Simulation summary

Mg3 Ru1 [I4/mmm, no. 139], (100) slab, film 4.1 angstroms in thickness | PET-OMat-S (machine-learned potential) | surface energy per unit area 0.75 J m-2
Co1 P1 Ti1 [Pnma, no. 62], (010) slab, film 7.0 angstroms in thickness | HSEsol (remark: doubtful: it includes the strain energy of another functional's geometry) | surface energy per unit area 3.19 J m-2
Ti6CSb2 [Fm-3m], (111) surface, 19.1 Å film | SOGGA (remark: doubtful: it includes the strain energy of another functional's geometry) | surface energy per unit area 1.61 J m-2
LiVTiSe4 [Cm], (010) surface, 6.9 Å film | r2SCAN meta-GGA (remark: doubtful: it includes the strain energy of another functional's geometry) | surface energy per unit area 0.48 J m-2
S3 Sn1 Sr1 [R-3, no. 148], (11-20) slab, film 6.8 angstroms in thickness | r2SCAN+rVV10 | surface energy per unit area 0.44 J m-2
Br4 I2 K2 Ti1 [C2/m, no. 12], (001) slab, film 12.5 angstroms in thickness | PET-OMat-S (machine-learned potential) | surface energy per unit area 0.03 J m-2
Au2 Nb1 [P6/mmm, no. 191], (10-10) slab, film 8.0 angstroms in thickness | r2SCAN+SOC (remark: doubtful: it includes the strain energy of another functional's geometry) | surface energy per unit area 2.10 J m-2
P1 Te2 Y3 [P-3m1, no. 164], (10-10) slab, film 10.7 angstroms in thickness | r2SCAN meta-GGA | surface energy per unit area 1.08 J m-2
Ni1 Y1 Zn3 [P21/m, no. 11], (010) slab, film 8.0 angstroms in thickness | DFT (PBEsol) | surface energy per unit area 1.36 J m-2
Al5 Co2 Cu1 Ru2 [P4/mmm, no. 123], (110) slab, film 6.3 angstroms in thickness | HSE06 hybrid DFT (remark: doubtful: it includes the strain energy of another functional's geometry) | surface energy per unit area 2.18 J m-2
Al2 Ga1 La1 Pd1 [Imm2, no. 44], (100) slab, film 8.6 angstroms in thickness | HSE12s+SOC (remark: doubtful: it includes the strain energy of another functional's geometry) | surface energy per unit area 1.28 J m-2
Ag1 Co3 Cu3 [R3m, no. 160], (11-20) slab, film 6.4 angstroms in thickness | r2SCAN meta-GGA | surface energy per unit area 1.70 J m-2
Al2 Ir1 Ti1 [I-4m2, no. 119], (100) slab, film 11.7 angstroms in thickness | rVV10 (remark: doubtful: it includes the strain energy of another functional's geometry) | surface energy per unit area 1.97 J m-2
Ru5 Sc4 W1 [P4/mmm, no. 123], (110) slab, film 6.6 angstroms in thickness | HSE06 hybrid DFT (remark: doubtful: it includes the strain energy of another functional's geometry) | surface energy per unit area 2.34 J m-2
Al1 As3 In2 [C2221, no. 20], (110) slab, film 16.9 angstroms in thickness | PET-OMAD-S (machine-learned potential) | surface energy per unit area 0.81 J m-2
strontium molybdate [P21/c, no. 14], (001) slab, film 7.0 angstroms in thickness | r2SCAN+rVV10 | surface energy per unit area 0.50 J m-2
Co2 Ni3 Pt2 [R3m, no. 160], (11-20) slab, film 3.9 angstroms in thickness | EAM (force field) | surface energy per unit area 2.48 J m-2
Fe1 Ni6 Pd2 [C2/m, no. 12], (100) slab, film 10.2 angstroms in thickness | r2SCAN meta-GGA | surface energy per unit area 2.61 J m-2
Mo3 Ta2 [R-3m, no. 166], (0001) slab, film 13.9 angstroms in thickness | PET-OMat-S (machine-learned potential) | surface energy per unit area 3.19 J m-2
Cr1 Fe2 Rh1 [I4/mmm, no. 139], (100) slab, film 3.6 angstroms in thickness | DFT (PBEsol) | surface energy per unit area 3.24 J m-2
Au3 In2 Pd1 [C2/m, no. 12], (100) slab, film 12.0 angstroms in thickness | r2SCAN meta-GGA (remark: doubtful: it includes the strain energy of another functional's geometry) | surface energy per unit area 0.93 J m-2
Al4CO4 [Cmc21], (010) surface, 8.6 Å film | optB88-vdW (remark: doubtful: it includes the strain energy of another functional's geometry) | surface energy per unit area 2.80 J m-2
Ga2V2O7 [C2/m], (010) surface, 8.5 Å film | r2SCAN meta-GGA | surface energy per unit area 0.99 J m-2
copper molybdate [Cmcm, no. 63], (100) slab, film 8.4 angstroms in thickness | PET-OMat-S (machine-learned potential) | surface energy per unit area 1.18 J m-2